crystal	symmetry	case	method	result
CsSbTe2	R3m	strained +2.4% in shear between [0001] and [11-20]	TASK	effective mass of electrons 0.20 m_e
Ga2Al4Sb3As3	P3m1	-	HSE06 hybrid DFT	calculated bandgap 0.94 eV
C13H12N2O2	P-1	at 3 GPa	rVV10	lowest optical phonon frequency at Γ (imaginary shown as negative) 68.12 cm-1
VMn2Si	P4/mmm	-	WC	volume per atom 11.2 Å^3/atom
H8N2ClF	F-43m	P = 5 GPa	BEEF-vdW	effective mass of electrons 0.46 m_e
ZnHg3Se2Te2	Cmm2	-	PET-MAD-S 1.6+D3(BJ) (machine-learned potential)	Hill shear modulus 15.89 GPa; E_Hill 42.83 GPa; isotropic Poisson ratio (VRH) 0.348; speed of sound (longitudinal, polycrystalline) 3.023 km s⁻¹; vt (polycrystal) 1.459 km s⁻¹; θD from the mean sound velocity 157.1 K
Rb2Li2ZrSe4	C222	-	TASK	mh* (harmonic average over directions) 1.040 m_e
C2H4As4	Cc	-	HSE06+D3(BJ)	effective mass of electrons 0.68 m_e